{"compound": "Sc3MgZr4", "space_group": "P-1", "method": "DFT-r2SCAN", "width of hyperbolic range [eV]": 0.00, "mean interband ε2 from 800 to 2500 nm": 47}
{"compound": "Ag2AuSbSe4", "space_group": "I-4", "method": "r²SCAN+rVV10", "states at Fermi level with spin-orbit coupling [per eV per atom]": 0.016}
{"compound": "BaVO3", "space_group": "C2221", "method": "r²SCAN+U", "bulk over shear modulus": 1.51, "longitudinal sound speed [km/s]": 6.14, "transverse sound speed [km/s]": 3.64, "mean sound speed [km/s]": 4.03, "Debye temperature [K]": 512, "minimum lattice thermal conductivity [W/(m K)]": 1.4}
{"compound": "La2NiCu3Si4 (lanthanum nickel copper silicide)", "space_group": "P-4m2, tetragonal", "method": "DFT-r2SCAN", "states at the Fermi level [per eV per atom]": 0.37}